At the HSE06 on r²SCAN+rVV10 geometries level, a free-standing Hf₀.₅Zr₀.₅O₂ slab (parent phase: monoclinic P21/c, orientation: (1̄11), cation layers: 3) (Hf and Zr in alternate planes, with 4 H2O taken up on each face per 44 Å² cell) (remark: the same calculation in r2SCAN+rVV10 missed its lab check) shows a surface formation energy (mean of both faces, relative to the crystal and free H2O at 0 K) of -0.31 J/m^2 and a reaction energy per H₂O taken up by the bare film (negative if exothermic) of -0.954 eV.
At the LDA on r²SCAN+rVV10 geometries level, a free-standing (011) film of 8 cation layers cut from polar orthorhombic (Pca21) HfO2 (polar axis c, with 1 × (O replaced by N on the positive face and O replaced by F on the negative face) per 37 Å² cell) (remark: not checked against measurements) shows a surface formation energy (mean of both faces, relative to the crystal and free HF and NH3 and H2O at 0 K) of 1.97 J/m^2, an energy relative to the bulk monoclinic (P21/c) phase and free HF and NH3 and H2O at 0 K of 618.1 meV per cation, a ΔE_bulk of the parent phase relative to the m-phase (P21/c) of 48.6 meV per cation and a ΔE_vac (P+ surface minus P− surface) of -0.19 eV.
According to PBEsol on r²SCAN+rVV10 geometries, a free-standing ZrO₂ slab (parent phase: monoclinic P21/c, orientation: (100), cation layers: 4) (bare) (remark: not checked against measurements) has a surface formation energy (mean of both faces) of 1.59 J/m^2, a ΔE_tot w.r.t. the bulk P21/c phase of 687.2 meV per cation and a magnitude of the vacuum-level step across the film of 0.02 eV.